DFT results

PBE0-D3(BJ)//ωB97X-D3(BJ) gives the gas-phase dissociative ionization e⁻ + Zr(OMe)2 → Zr(OMe) + OCH3⁺ (rearranged) + 2 e⁻ (remark: not checked against measurements; a ground state's spin is unsure) a reaction threshold energy from thermochemistry at 0 K of 12.25 eV.
ωB97M-V//ωB97X-D3(BJ) predicts that the reaction SnF3I(g) + e⁻ → SnF2I⁻(g) + F(g) (remark: not checked against measurements) has a reaction threshold energy from thermochemistry at 0 K of 0.49 eV.
CCSD(T)//ωB97X-D3(BJ) gives the gas-phase dissociative electron attachment e⁻ + Si(NH2)(OMe)2 → Si(NH2)(OMe)⁻ + OCH3 (remark: not checked against measurements) a reaction threshold energy from thermochemistry at 0 K of 3.33 eV.
CCSD(T)//ωB97X-D3(BJ) predicts that the reaction InFCl(g) + e⁻ → InF⁻(g) + Cl(g) (remark: not checked against measurements) has a reaction threshold energy from thermochemistry at 0 K of 1.43 eV.
r2SCAN-D4//ωB97X-D3(BJ) gives the gas-phase dissociative electron attachment e⁻ + SiMeI2 → SiMeI⁻ + I (remark: not checked against measurements) a reaction threshold energy from thermochemistry at 0 K of 0.88 eV.
ωB97M-V//ωB97X-D3(BJ) predicts that the gas-phase dissociative ionization e⁻ + SiF2(NH2) → SiF(NH2)⁺ + F + 2 e⁻ (remark: not checked against measurements) has a reaction threshold energy from thermochemistry at 0 K of 13.72 eV.
r2SCAN-D4//ωB97X-D3(BJ) gives the reaction AsClBr(g) + e⁻ → AsCl⁻(g) + Br(g) (remark: not checked against measurements) a reaction threshold energy from thermochemistry at 0 K of 1.50 eV.
r2SCAN-D4//ωB97X-D3(BJ) predicts that the gas-phase ion-pair formation e⁻ + SiH2(NMe2)2 → SiH(NMe2)2⁺ + H⁻ + e⁻ (remark: not checked against measurements) has a reaction threshold energy from thermochemistry at 0 K of 8.55 eV.